First-principles data

r²SCAN gives MoNb₂Sc [Immm, No. 71] an electronic DOS in a window of about ±0.2 eV centered on the Fermi energy of 1.236 states/eV per atom, an avg. Fermi velocity vF of 3.575 10⁵ m/s, an unscreened plasma energy averaged over polarisation directions of 5.519 eV and a direction-averaged ρλ of 6.998 10⁻¹⁶ Ω m².
AM05 predicts that W₃Ta₂Mo [P4/mmm, No. 123] has an electronic DOS in a window of about ±0.2 eV centered on the Fermi energy of 0.425 states/eV per atom.
HSE gives PtCu₄ [C2/m, No. 12] an electronic DOS in a window of about ±0.2 eV centered on the Fermi energy of 0.242 states/eV per atom.
HSEsol gives GaZnCaSr [F4̄3m, No. 216] an electronic DOS in a window of about ±0.2 eV centered on the Fermi energy of 0.504 states/eV per atom, a G_VRH of 22.95 GPa, a Hill Young's modulus EH of 56.56 GPa, a C11 of 51.40 GPa, a C12 of 27.09 GPa and a C44 of 35.08 GPa.
r²SCAN predicts that Ru5Cu3 [Amm2] has an electronic DOS in a window of about ±0.2 eV centered on the Fermi energy of 1.075 states/eV per atom.
HSE03 gives Mo2CuAl [P4/mmm] (on the lattice of Ti2CuAl) an electronic DOS in a window of about ±0.2 eV centered on the Fermi energy of 0.427 states/eV per atom and an avg. Fermi velocity vF of 5.720 10⁵ m/s.
r²SCAN+SOC gives PbSi3C6 [Cm] (at 10 GPa) an electronic DOS in a window of about ±0.2 eV centered on the Fermi energy of 0.156 states/eV per atom.
SCAN predicts that SnAu [R3̄m, No. 166] has an electronic DOS in a window of about ±0.2 eV centered on the Fermi energy of 0.414 states/eV per atom and an avg. Fermi velocity vF of 13.99 10⁵ m/s.
r²SCAN gives AlVO₃ [R3̄, No. 148] an electronic DOS in a window of about ±0.2 eV centered on the Fermi energy of 0.221 states/eV per atom, a spin polarisation of the electronic states near the Fermi level of 100 % and a largest atomic spin magnetic moment of 1.630 μ_B.
LDA gives Mo₂HfN [Cmmm, No. 65] an electronic DOS in a window of about ±0.2 eV centered on the Fermi energy of 0.777 states/eV per atom and an avg. Fermi velocity vF of 3.615 10⁵ m/s.
PBEsol+SOC gives NbCo2 [Immm] an electronic DOS in a window of about ±0.2 eV centered on the Fermi energy of 1.356 states/eV per atom, a largest atomic spin magnetic moment of 0.852 μ_B and a largest absolute orbital contribution to an atom's magnetic moment of 0.056 μ_B.
r²SCAN+D3(BJ) gives Au₅Nb [Cmmm, No. 65] (-1.6% uniaxial strain along [001]) an electronic DOS in a window of about ±0.2 eV centered on the Fermi energy of 0.769 states/eV per atom, an E(ε) − E(0) of 0.567 meV/atom and a σ (uniaxial, tension positive) of -0.787 GPa.
LAK predicts that alpha′-Ag3In [Pm-3m] (+1% uniaxial strain along [111]) has an electronic DOS in a window of about ±0.2 eV centered on the Fermi energy of 0.315 states/eV per atom and an avg. Fermi velocity vF of 12.22 10⁵ m/s.
rev-vdW-DF2 predicts that LuLaS₂ [P4/mmm, No. 123] has an electronic DOS in a window of about ±0.2 eV centered on the Fermi energy of 0.537 states/eV per atom and an avg. Fermi velocity vF of 6.751 10⁵ m/s.
BLYP predicts that AlZn₃Sc₄ [R3̄m, No. 166] has an electronic DOS in a window of about ±0.2 eV centered on the Fermi energy of 0.862 states/eV per atom.
HSE predicts that AgAuCaLa [F4̄3m, No. 216] has an electronic DOS in a window of about ±0.2 eV centered on the Fermi energy of 0.705 states/eV per atom, an avg. Fermi velocity vF of 5.195 10⁵ m/s, a G_VRH of 21.74 GPa, a Hill Young's modulus EH of 57.37 GPa, a C11 of 79.62 GPa and a C12 of 39.70 GPa.